Simulation summary

r²SCAN predicts that a Zn atom (bonded to 4 O and 1 H; to 4 O without the defect; 1.77 Å from the defect) at an O vacancy holding two H (charge 0; as two H on metals; the missing O was bonded to 4 Zn; nearest metals Zn at 2.0 Å, Zn at 2.1 Å, Zn at 2.4 Å, Zn at 2.8 Å and Zn at 2.9 Å) in a-GaZnO (Ga:Zn = 1:5) (remark: such values missed their lab check; a learned potential made the glass; includes a lasting rearrangement of the glass) has a ⁶⁷Zn quadrupolar coupling constant C_Q of 11.7 MHz and an EFG asymmetry parameter η of 0.17. LAK on r2SCAN geometries gives a Zn atom (bonded to 5 O; to 4 O without the defect; 2.70 Å from the defect) at interstitial H (charge -1; as a hydroxyl; nearest metals Zn at 2.4 Å, Zn at 2.4 Å, Zn at 2.7 Å, Zn at 2.7 Å and Zn at 3.0 Å) in a-InZnO (In:Zn = 1:5) (remark: such values missed their lab check; a learned potential made the glass; it may ionize in a larger cell; metals trap two of the electrons, and in HSE06 such forms are almost never as stable as charge +1; includes a lasting rearrangement of the glass; the sign means little, as η is near 1) a ⁶⁷Zn quadrupolar coupling constant C_Q of 21.0 MHz. r2SCAN with semicore states gives a Zn atom (bonded to 4 O at 1.83 to 2.07 Å) in a-InZnO (In:Zn = 1:2) (defect-free, quenched sample 6) (remark: such values missed their lab check; a learned potential made the glass) a ⁶⁷Zn quadrupolar coupling constant C_Q of -28.0 MHz. LAK on r2SCAN geometries gives a Zn atom (bonded to 4 O at 1.94 to 2.04 Å) in amorphous indium gallium zinc oxide with an atomic ratio of In:Ga:Zn = 1:3:6 (defect-free, quenched sample 7) (remark: such values missed their lab check; a learned potential made the glass) a ⁶⁷Zn quadrupolar coupling constant C_Q of 22.8 MHz. LAK on r2SCAN geometries predicts that a Zn atom (bonded to 3 O; to 4 O without the defect; 2.84 Å from the defect) at interstitial H (charge -1; as a hydroxyl; nearest metals Zn at 2.5 Å, Zn at 2.6 Å, Ga at 2.7 Å, Zn at 2.7 Å and Ga at 2.7 Å) in a-GaZnO (Ga:Zn = 1:2) (remark: such values missed their lab check; a learned potential made the glass; metals trap two of the electrons, and in HSE06 such forms are almost never as stable as charge +1; includes a lasting rearrangement of the glass) has a ⁶⁷Zn quadrupolar coupling constant C_Q of 49.5 MHz. LAK on r2SCAN geometries predicts that a Zn atom (bonded to 3 O; 3.68 Å from the defect) at an O vacancy holding one H (charge -1; as H on metal; the missing O was bonded to 3 In and 1 Zn; nearest metals In at 2.0 Å, In at 2.1 Å, Zn at 2.4 Å, Zn at 3.2 Å and Zn at 3.2 Å) in amorphous indium gallium zinc oxide with an atomic ratio of In:Ga:Zn = 2:1:3 (remark: such values missed their lab check; a learned potential made the glass; it may ionize in a larger cell; metals trap two of the electrons, and in HSE06 such forms are almost never as stable as charge +1; includes a lasting rearrangement of the glass) has a ⁶⁷Zn quadrupolar coupling constant C_Q of -17.7 MHz. r²SCAN predicts that a Zn atom (bonded to 4 O; 3.61 Å from the defect) at an O vacancy with one H 3.7 Å away (charge -1; as H on metal; the missing O was bonded to 1 In and 2 Zn; the metals nearest to the vacant site are Zn at 1.7 Å, In at 1.8 Å, Zn at 1.8 Å, Zn at 3.0 Å and In at 3.4 Å) in a-InZnO (In:Zn = 2:1) (remark: such values missed their lab check; a learned potential made the glass; it may ionize in a larger cell; metals trap two of the electrons, and in HSE06 such forms are almost never as stable as charge +1) has a ⁶⁷Zn quadrupolar coupling constant C_Q of 13.8 MHz and an EFG asymmetry parameter η of 0.60. HSE06 on r2SCAN geometries predicts that a Zn atom (bonded to 4 O; 2.99 Å from the defect) at an O vacancy holding one H (charge -1; as H on metal; the missing O was bonded to 2 Ga and 1 Zn; nearest metals Ga at 1.8 Å, Ga at 1.8 Å, Zn at 2.4 Å, Zn at 3.0 Å and Zn at 3.3 Å) in amorphous Ga-Zn oxide (Ga:Zn = 1:1) (remark: such values missed their lab check; a learned potential made the glass; metals trap two of the electrons) has a ⁶⁷Zn quadrupolar coupling constant C_Q of 19.3 MHz.